Simulation summary

Pb2LaTaO6 (space group No. 12) by MACE-MPA-0+D3(BJ) (machine-learned potential) (remark: without LO-TO splitting) → top optical phonon 730 cm⁻¹
Al2PSb (space group No. 160) by PET-MAD-S 1.6 (machine-learned potential) (remark: without LO-TO splitting) → top optical phonon 411 cm⁻¹
WC-type niobium nitride (space group No. 187) by PBEsol (remark: without LO-TO splitting) → top optical phonon 548 cm⁻¹
ZrZn (space group No. 221) by PBEsol (remark: without LO-TO splitting) → top optical phonon 180 cm⁻¹